Simulation summary

Crystal, Space group, System, Functional, Remark, Result
orthorhombic K2CuBr3, No. 62, "neutral potassium monovacancy (7-fold site), 48-atom host supercell", r2SCAN+D3(BJ), -, total magnetization of the cell 1 μB; largest local spin magnetic moment μ_spin 0.125 μB
C3N, Cmmm, "S substituting for N, 25% S", TASK, -, total magnetization of the cell 0.977 μB; largest local spin magnetic moment μ_spin 0.481 μB
tetragonal AgInTe2, No. 122, "molybdenum atom occupying a silver lattice site, dopant: Mo, 25%", vdW-DF-cx, "doubtful: the moment doesn't fit the electron count, so bands are partly filled on this k-mesh", total magnetization of the cell 0.564 μB; largest local spin magnetic moment μ_spin 0.407 μB
orthorhombic Ca2Bi2O7, No. 74, "zirconium atom occupying a bismuth lattice site (site 1 of 2), substitution level 1/8", DFT (r2SCAN), -, total magnetization of the cell 1 μB; largest local spin magnetic moment μ_spin 0.339 μB
hexagonal Bi2Ge3O9, No. 176, "rhenium atom occupying a bismuth lattice site, substitution level 1/4", DFT-PBEsol, -, total magnetization of the cell 2 μB
tetragonal MgNi2O4, No. 141, "calcium atom occupying a magnesium lattice site, substitution level 1/4", DFT (LDA), -, total magnetization of the cell 8 μB; largest local spin magnetic moment μ_spin 0.742 μB
hexagonal BaPt, No. 194, "aluminum atom occupying a platinum lattice site, dopant: Al, 25%", WC, doubtful, total magnetization of the cell 0.108 μB; largest local spin magnetic moment μ_spin 0.008 μB
tetragonal BaZrO3, No. 140, "carbon atom occupying an oxygen lattice site (6-fold site), dopant: C, 16.7%", LMBJ, -, total magnetization of the cell 2 μB; largest local spin magnetic moment μ_spin 0.752 μB
monoclinic ScAlNb2O8, No. 8, "neutral aluminum-on-niobium antisite (5-fold site), 36-atom host supercell", DFT (r2SCAN), -, total magnetization of the cell 2 μB; largest local spin magnetic moment μ_spin 0.757 μB
InGa5P6, P-4m2, "neutral In-on-P antisite (site 1 of 3), 24-atom cell", hybrid DFT (HSE06), "doubtful: a missing or small moment may come from starting with too little spin, or none", total magnetization of the cell 0.000 μB; largest local spin magnetic moment μ_spin 0.000 μB
InNbO4, P2/c, "Te substituting for In, 1 in 4", TASK, -, total magnetization of the cell 1 μB; largest local spin magnetic moment μ_spin 0.311 μB
6H-ZnS, -, "palladium atom occupying a zinc lattice site (site 3 of 3), substitution level 1/18", DFT-PBEsol, "doubtful: the moment doesn't fit the electron count, so bands are partly filled on this k-mesh", total magnetization of the cell 1.75 μB; largest local spin magnetic moment μ_spin 0.666 μB
wolframite-type NiMoO4, No. 13, "selenium atom occupying a nickel lattice site, substitution level 1/4", DFT-PBEsol, not the ground state, total magnetization of the cell 4 μB; largest local spin magnetic moment μ_spin 1.290 μB
trigonal InAl2As3, No. 156, "neutral arsenic monovacancy (site 3 of 6), 36-atom host supercell", DFT-PBEsol, doubtful, total magnetization of the cell 0.250 μB; largest local spin magnetic moment μ_spin 0.018 μB
rhombohedral Hf3Zr2V3N8, No. 160, "oxygen atom occupying a nitrogen lattice site (site 5 of 8), dopant: O, 12.5%", DFT-PBEsol, doubtful, total magnetization of the cell 0.770 μB; largest local spin magnetic moment μ_spin 0.837 μB
hexagonal KLiSO4, -, "nitrogen atom occupying an oxygen lattice site (2-fold site), substitution level 1/24", mBEEF, -, total magnetization of the cell 1 μB; largest local spin magnetic moment μ_spin 0.535 μB
trigonal W3Se2Te4, No. 156, "tantalum atom occupying a tungsten lattice site (site 2 of 3), substitution level 1/12", rVV10, doubtful, total magnetization of the cell 0.119 μB; largest local spin magnetic moment μ_spin 0.018 μB
Pb4SSe2Te, P2/m, "neutral Pb-on-Te antisite, 32-atom cell", DFT (r2SCAN), "doubtful: the moment doesn't fit the electron count, so bands are partly filled on this k-mesh", total magnetization of the cell 1.777 μB; largest local spin magnetic moment μ_spin 0.465 μB
rhombohedral Ga6N5P, No. 146, "neutral nitrogen monovacancy (site 3 of 3), 24-atom host supercell", r2SCAN+D3(BJ)-ATM, -, total magnetization of the cell 1 μB; largest local spin magnetic moment μ_spin 0.111 μB
orthorhombic NbCl2I2, No. 71, "neutral iodine monovacancy (site 2 of 2), 40-atom host supercell", DFT (LDA), "doubtful: the moment doesn't fit the electron count, so bands are partly filled on this k-mesh", total magnetization of the cell 0.749 μB; largest local spin magnetic moment μ_spin 0.104 μB
fcc Co, -, "tungsten substitutional, substitution level 1/27", r2SCAN+rVV10, doubtful, total magnetization of the cell 45.28 μB
Tl2ReBr6, C2/m, "Te substituting for Br (site 1 of 2), 1 in 24", r2SCAN+rVV10, not the ground state, total magnetization of the cell 11 μB; largest local spin magnetic moment μ_spin 2.124 μB
trigonal In4Al2P3As3, No. 156, "neutral phosphorus-on-aluminum antisite (site 1 of 2), 48-atom host supercell", PBEsol+D3(BJ), doubtful, total magnetization of the cell 0.183 μB; largest local spin magnetic moment μ_spin 0.036 μB
tetragonal Zn2SiO4, No. 122, "hydrogen atom occupying an oxygen lattice site, substitution level 1/16", DFT-PBEsol, -, total magnetization of the cell 1 μB; largest local spin magnetic moment μ_spin 0.071 μB